Within AM05, GaCo3N (space group Pm-3m, cubic) is found to have a magnetization M of 0.4 μB per atom. Within PET-OMat-S (machine-learned potential), GeSiO4 (space group Cmmm, orthorhombic) (under uniaxial strain of -1% in the [001] direction) is found to have a minimum optical phonon frequency ω_min at the Γ point (imaginary modes negative) of 130.1 cm⁻¹. AlIn3N2As2 (space group Pm) was studied in SCAN, where its N(E) within ~0.2 eV of EF equals 0.103 states/eV per atom. Within r²SCAN, Ge2Sb2S2Te3 (space group Cm, monoclinic) is found to have a d_min(Sb–first shell) of 2.606 Å and a d_max from Sb to its first coordination shell of 3.376 Å. Within PBE+U, Al3EuCa2Si3 (space group P6_3/mmc, hexagonal) is found to have a cell parameter a of 4.219 Å and a lattice parameter c of 26.63 Å. Within revTPSS, KAlHf2O6 (space group P4/mmm) (remark: doubtful: it includes the strain energy of another functional's geometry) is found to have a formation enthalpy of -2.4 eV/atom. HfTi3N4 (space group R-3m) was studied in optB86b-vdW, where its N(E) within ~0.2 eV of EF equals 0.391 states/eV per atom. Within HSE, ScLuO2I2 (space group P4mm, tetragonal) is found to have a calculated smallest direct gap of 4.009 eV. Within GGA-PBE, Al2Pd4Co (space group Pnma, orthorhombic) is found to have a V/N of 14 Å³/atom. Within rev-vdW-DF2, gallium(III) antimonide-I (+3% [111] uniaxial strain, lateral dimensions fixed) is found to have an elastic strain energy of 7.506 meV/atom and an axial stress under uniaxial loading (tensile positive) of 2.525 GPa. Within MACE-MPA-0 (machine-learned potential), spinel trihafnium tetranitride is found to have a Hill shear modulus of 75.73 GPa, a Hill Young's modulus EH of 201.8 GPa, an elastic constant C11 of 277.7 GPa, an elastic constant C12 of 161.5 GPa, an elastic constant C44 of 90.42 GPa and a νH of 0.332. Within MACE-MPA-0 (machine-learned potential), IrCo2Ni (space group Pmmm) (remark: not the ground state) is found to have a V/N of 12 Å³/atom. Within RPBE+U, CoRh2O4 (cobalt rhodium oxide) (space group Fd-3m, cubic) (under 2 GPa) is found to have a magnetization M of 0.4 μB per atom. Within LAK, Al2GaB3Sb6 (space group P3m1, trigonal) is found to have a formation enthalpy of 0.2 eV/atom. ScTaO4 (space group P21/c) was studied in GGA-PBE, where its formation enthalpy equals -3.2 eV/atom. Ge2Sn5C5 (space group Cm, monoclinic) was studied in GGA-PBE, where its V/N equals 19 Å³/atom. In3AlP4 (space group P-43m, cubic) was studied in GGA-PBE, where its formation enthalpy equals -0.3 eV/atom. Within PET-OMat-S (machine-learned potential), FePrS3 (space group Pm-3m, cubic) is found to have a Hill shear modulus of 22.27 GPa, a Hill Young's modulus EH of 61.44 GPa, an elastic constant C11 of 124.6 GPa, an elastic constant C12 of 64.76 GPa and an elastic constant C44 of 18.26 GPa. Within GGA-PBEsol, SnHfS4 (space group Cmmm, orthorhombic) is found to have a V/N of 23 Å³/atom. Co2RuSi6 (space group Immm, orthorhombic) was studied in GGA-PBE, where its formation enthalpy equals -0.4 eV/atom. Within CHGNet 0.3.0 (machine-learned potential), Cd5SeTe4 (space group I4/mmm, tetragonal) (under 1 GPa) (remark: doubtful: it relaxed to a cell whose proportions differ from the given one's by over 8%) is found to have a V/N of 29 Å³/atom. Li3Fe3PdO8 (space group R-3m) was studied in AM05+U, where its largest local spin magnetic moment μ_spin equals 4.273 μ_B. Pd7Eu3BC (space group P6_3/mmc, hexagonal) was studied in PBE+U, where its largest local spin magnetic moment μ_spin equals 6.760 μ_B. Co3NiPt (space group P3m1, trigonal) was studied in GGA-PBEsol, where its magnetization M equals 1.3 μB per atom.